First-principles data

At the isotropic Eliashberg theory in r²SCAN level, HfGe₂ (Cmcm) shows a T_c (iso. Eliashberg, r2SCAN) of 0.0 K. When it is measured, the superconducting temperature is 2.2 K.

At the r2SCAN level, SnWO₄ (Pnna) shows an aa component of the lattice thermal conductivity tensor at 300 K (BTE with r2SCAN force constants) of 1.90 W m⁻¹ K⁻¹, a lattice thermal conductivity along the b axis at 300 K (BTE, r2SCAN) of 1.64 W m⁻¹ K⁻¹, a c-axis lattice thermal conductivity at 300 K from the Boltzmann transport equation with r2SCAN of 1.62 W m⁻¹ K⁻¹, a Λ at κ_cum/κ_L = 0.5 (r2SCAN phonon BTE, 300 K) of 1.6 nm, a Tr(κ_L)/3 of the isotopically pure material at 300 K (BTE, r2SCAN functional) of 1.73 W m⁻¹ K⁻¹ and a fractional four-phonon contribution to the inverse lifetime of heat-carrying phonons at 300 K from Boltzmann transport theory at the r2SCAN level of 20.0 %.

At the r²SCAN+rVV10 level, CdP₄ (P4₁2₁2) shows a shear modulus of 33.4 GPa and an E-modulus of 86.2 GPa.

According to G0W0 with the Wannier-Mott model (from r²SCAN), chalcopyrite ZnSiAs2 (I-42d) (remark: with the binding by the Wannier-Mott model) has a calculated G0W0+BSE optical gap of 1.92 eV and a lowest G₀W₀-BSE excitation energy at Q = 0 of 1.92 eV. Experimentally, it has a band gap of 1.7 eV (chalcopyrite, 298 K).

According to r2SCAN, NaScCl₄ (Pbcn) has a total magnetic moment per atom of 0.00 μB/atom.

According to r²SCAN+rVV10, RuAgSn₄ (I422) has a bulk modulus B of 104 GPa.

According to HSE06, LiGaGeO4 (Imma) has a calculated band-gap energy of 5.38 eV.

At the r²SCAN+rVV10 level, the (0001) surface of RhTh2Br2 (R-3m) shows an E_surf of 0.12 J/m².

At the revTPSS level, MgCoNi (Imma) (remark: the magnetic order is undecided) shows a total magnetic moment per atom of 0.62 μB/atom.

At the r²SCAN+rVV10 level, a (110) slab of La₃AlS₆ (Cmc2₁) shows an E_surf of 0.70 J/m².

According to r²SCAN+rVV10, a (0001) slab of HgGa₄As₄S (R3m) (remark: may be polar) has an E_surf of 0.93 J/m².

At the r2SCAN level, V3C2 (R-3m) shows a total magnetic moment per atom of 0.00 μB/atom.